DFT results

| Formula | System | Theory | Remark | Result |
|---|---|---|---|---|
| silicon–oxygen bond rupture by F⁻ in water for the SiF3–OGa(OH)2(H2O) cluster representing gallium silicate | 3 additional explicit H₂O, etchant at 1 mol L⁻¹, associative reaction path | ωB97M-V/SMD//B3LYP-D4 | this method missed its lab check; includes the metal's uptake of water; the metal may hold too few waters; forms with a further bridge, which can be much lower, were left out | electronic energy of the third intermediate (an adduct) with respect to the isolated reactants -132.1 kJ mol⁻¹; ΔE_elec(separated reactants → TS4, H transfer) -99.4 kJ mol⁻¹; ΔE(INT4, adduct) vs. separated reactants -120.2 kJ mol⁻¹; electronic energy of the fifth transition state (Si–O bond breaking) relative to the isolated reactants -91.6 kJ mol⁻¹; electronic energy of the product complex relative to the isolated reactants -106.5 kJ mol⁻¹ |
| aqueous SiF3-N(CH3)2 + HF2⁻ reaction (Si–N cleavage, SiCN cluster model) | 3 additional explicit H₂O, etchant at 1 mol L⁻¹, associative reaction path | ωB97M-V/SMD//B3LYP-D4 | this method missed its lab check | electronic energy of the third intermediate (an adduct) with respect to the isolated reactants -201.9 kJ mol⁻¹; ΔEel(separated reactants → TS4, Si–N scission) -131.3 kJ mol⁻¹; electronic energy of the product complex relative to the isolated reactants -211.6 kJ mol⁻¹ |
| Si-N cleavage reaction in the SiN_x wet etch by aqueous H3PO4 (model cluster SiF3-NHSiH3) | 6 additional explicit H₂O, etchant at 1 mol L⁻¹, associative reaction path | ωB97M-V/SMD//B3LYP-D4 | this method missed its lab check | electronic energy of the third intermediate (an adduct) with respect to the isolated reactants -116.9 kJ mol⁻¹; ΔE_elec(separated reactants → TS4, H transfer) -106.4 kJ mol⁻¹; ΔE(INT4, adduct) vs. separated reactants -119.5 kJ mol⁻¹; electronic energy of the fifth transition state (Si–N bond breaking) relative to the isolated reactants -62.0 kJ mol⁻¹; electronic energy of the product complex relative to the isolated reactants -116.9 kJ mol⁻¹ |
| aqueous cleavage of the Si-O bond of Si(OH)3-OC2H5 (a cluster model of deposited SiO2) by water | +3 explicit H2O, pure H2O, associative | ωB97M-V/SMD//B3LYP-D4 | this method missed its lab check | electronic energy of the third intermediate (an adduct) with respect to the isolated reactants -9.7 kJ mol⁻¹; ΔEel(separated reactants → TS4, Si–O scission) -8.1 kJ mol⁻¹; electronic energy of the product complex relative to the isolated reactants -43.3 kJ mol⁻¹ |
| neutral aqueous hydrolysis of Si(OH)3–OSi(OH)3 (a cluster mimicking SiO2) at the Si–O bond | +6 explicit H2O, pure H2O, associative | ωB97M-V/SMD//B3LYP-D4 | this method missed its lab check | electronic energy of the third intermediate (an adduct) with respect to the isolated reactants -16.4 kJ mol⁻¹; ΔEel(separated reactants → TS4, Si–O scission) -13.0 kJ mol⁻¹; electronic energy of the product complex relative to the isolated reactants -57.0 kJ mol⁻¹ |
| acid hydrolysis of the Ge–O bond in Ge(OH)3-OSiH3 (a cluster model of SiGe oxide) with aqueous H3O⁺ | 4 additional explicit H₂O, etchant at 1 mol L⁻¹, associative reaction path | ωB97M-V/SMD//B3LYP-D4 | this method missed its lab check; probably too high, as the hydronium must stay beside the bond | electronic energy of the third intermediate (an adduct) with respect to the isolated reactants -25.2 kJ mol⁻¹; ΔEel(separated reactants → TS4, Ge–O scission) -23.7 kJ mol⁻¹; electronic energy of the product complex relative to the isolated reactants -31.0 kJ mol⁻¹ |
| aqueous cleavage of the Ge-O bond of Ge(OH)3-OSiH3 (a cluster model of SiGe's oxide) by oxalic acid | 3 additional explicit H₂O, etchant at 1 mol L⁻¹, associative reaction path | ωB97M-V/SMD//B3LYP-D4 | this method missed its lab check | electronic energy of the third intermediate (an adduct) with respect to the isolated reactants -81.2 kJ mol⁻¹; ΔE_elec(separated reactants → TS4, H transfer) -66.5 kJ mol⁻¹; ΔE(INT4, adduct) vs. separated reactants -71.5 kJ mol⁻¹; electronic energy of TS5 relative to separated reactants, H transfer -55.6 kJ mol⁻¹; electronic energy of the fifth intermediate (adduct) relative to the separated reactants -60.4 kJ mol⁻¹; electronic energy of the sixth transition state relative to the separated reactants (H transfer) -43.7 kJ/mol |
| Si-N bond breaking by F⁻(aq) in SiCN modeled as a SiF3-N(CH3)2 cluster | 3 additional explicit H₂O, etchant at 1 mol L⁻¹, associative reaction path | ωB97M-V/SMD//B3LYP-D4 | this method missed its lab check | electronic energy of the third intermediate (an adduct) with respect to the isolated reactants -172.4 kJ mol⁻¹; ΔEel(separated reactants → TS4, Si–N scission) -120.2 kJ mol⁻¹; electronic energy of the product complex relative to the isolated reactants -168.3 kJ mol⁻¹ |